DFT results

| formula | symmetry | case | theory | E_vac − E_F [eV] |
|---|---|---|---|---|
| SrGe2 (strontium digermanide) | I4_1/amd, tetragonal | (112)-oriented surface | r²SCAN | 3.6 |
| VIrBe4 | P6_3mc, hexagonal | (11-20)-oriented surface | r²SCAN | 4.8 |
| Ta3W2 | I4/mmm, tetragonal | (107)-oriented surface | r2SCAN+rVV10 | 4.6 |
| La5Bi4Se | Immm, orthorhombic | (010)-oriented surface | PBEsol | 3.5 |